DFT results

Within PBEsol, MgZn2Se3 (P63mc) is found to have a bulk modulus of 58 GPa. Co3Pt (Pm-3m) was studied in HSE06 (remark: doubtful: the cell isn't fully relaxed), where its density of states within about 0.4 eV of the Fermi level equals 0.394 states/eV per atom, its spin polarisation near the Fermi level equals -56.74 % and its largest spin moment on one atom equals 2.157 μB.